GW (G0W0@r2SCAN) run on Bi3O2S3 (#139) finished: theoretical minimum direct energy gap = 0.96 eV, quasiparticle weight at the valence band maximum = 0.76, QP weight at the CBM = 0.79, theoretical band-gap energy (incl. SOC) = 0.53 eV, theoretical smallest same-k valence-to-conduction gap with SOC = 0.53 eV